HSE run on MgSnPSb [I2_12_12_1, no. 24] finished: formation energy = -0.25 eV atom⁻¹
r²SCAN+D3(BJ) run on WV2S4Se2 [P3m1, no. 156] finished: formation energy = -0.92 eV atom⁻¹
PET-OMat-S (machine-learned potential) run on C4H6P10 [P21/c] (remark: doubtful: it includes the strain energy of another functional's geometry) finished: formation energy = 0.28 eV atom⁻¹
HSE run on Cs4RbKAs2 [P-6m2, no. 187] finished: formation energy = -0.32 eV atom⁻¹
SCAN+rVV10 run on Nb2VSi2 [P4/mbm, no. 127] (remark: doubtful: it includes the strain energy of another functional's geometry) finished: formation energy = -0.64 eV atom⁻¹
WC run on LaAu4Ga3 [P4/mmm, no. 123] (remark: doubtful: it includes the strain energy of another functional's geometry) finished: formation energy = -0.45 eV atom⁻¹
SevenNet-0 (machine-learned potential) run on PtAgRu6 [P4/mmm, no. 123] finished: formation energy = 0.31 eV atom⁻¹
MACE-MPA-0 (machine-learned potential) run on HfMnSb [P4/nmm, no. 129] finished: formation energy = -0.32 eV atom⁻¹